DFT results

According to r2SCAN+rVV10, the (110) surface plane of Ag₆In₁₂IrLi₄Pd₈Rh (space group F4̄3m) has a surface energy of 1.11 J/m².